Calculated properties

Calculations on Co₂NiW (No. 123) (in the unit cell of TiCo₂Ni) with MACE-MPA-0 (machine-learned potential) (remark: without LO-TO splitting) yield a highest-frequency Γ mode without LO–TO splitting of 250 1/cm.